Simulation summary

Within r²SCAN+rVV10, the reaction O-Cu(hfac)* + H2 → O-CuH* + Hhfac (co-reactant's ligand exchange; following O-H* + Cu(hfac)2 → O-Cu(hfac)* + Hhfac; the grafted Cu is bonded to one O of the surface) on α-cristobalite SiO2(101) with 4.9 single Si-OH groups per nm² (periodic surface cell, 1.63 nm²) is found to have a product-state bond length of the newly formed Cu–H bond of 1.48 angstrom.